{"compound": "hexagonal LaMg₄Zn", "space_group": "P6̄m2, No. 187", "method": "revTPSS", "net magnetization [μB per atom]": 0.00}
{"compound": "ZnGa2S4", "space_group": "Pnma", "method": "HSE06+D3", "net magnetization [μB per atom]": 0.00}
{"compound": "TlGaCl6", "space_group": "P-1", "method": "r²SCAN+rVV10", "net magnetization [μB per atom]": 0.00}
{"compound": "TiTa6MoP8", "space_group": "Cmm2", "method": "DFT (PBEsol)", "net magnetization [μB per atom]": 0.00}
{"compound": "Mg23RuMo8O48", "space_group": "R3", "method": "hybrid DFT (HSE06)", "net magnetization [μB per atom]": 0.00}
{"compound": "triclinic KMn₈O₁₆", "space_group": "P1, No. 1", "method": "r²SCAN+U", "remark": "the magnetic order is undecided", "net magnetization [μB per atom]": 0.28}
{"compound": "rhombohedral AsHgInSe", "space_group": "R3m, No. 160", "method": "r²SCAN+rVV10", "net magnetization [μB per atom]": 0.00}
{"compound": "cubic Ba₃KS₃Si", "space_group": "I4̄3m, No. 217", "method": "DFT (r2SCAN)", "net magnetization [μB per atom]": 0.00}
{"compound": "tetragonal BiSnTa₉W₁₂", "space_group": "P4mm, No. 99", "method": "DFT (r2SCAN)", "net magnetization [μB per atom]": 0.00}
{"compound": "rhombohedral Al₈Hf₃Sc", "space_group": "R3m, No. 160", "method": "DFT (r2SCAN)", "net magnetization [μB per atom]": 0.00}
{"compound": "monoclinic barium carbonate", "method": "DFT (r2SCAN)", "net magnetization [μB per atom]": 0.00}
{"compound": "CaPbV2O8", "space_group": "Cc", "method": "r²SCAN+U", "net magnetization [μB per atom]": 0.00}
{"compound": "cubic AuCu₄Er", "space_group": "F4̄3m, No. 216", "method": "DFT (r2SCAN)", "remark": "4f moments left out", "net magnetization [μB per atom]": 0.00}
{"compound": "hexagonal N₃Y₂Zr", "space_group": "P6₃/mmc, No. 194", "method": "DFT (r2SCAN)", "remark": "the magnetic order is undecided", "net magnetization [μB per atom]": 0.09}
{"compound": "triclinic Mn₂O₅Pb", "space_group": "P1̄, No. 2", "method": "r²SCAN+U+rVV10", "net magnetization [μB per atom]": 0.00}
{"compound": "TaGeSi", "space_group": "P3212", "method": "DFT (r2SCAN)", "net magnetization [μB per atom]": 0.00}